Calculated properties

[DFT (r2SCAN)] lead hafnium oxide (PbHfO₃) (space group R3c): self-trapping energy for holes = 0.25 eV, self-trapped hole level depth = 1.01 eV
[hybrid DFT (HSE06)] spinel CuAl₅S₈: calculated bandgap energy = 2.5 eV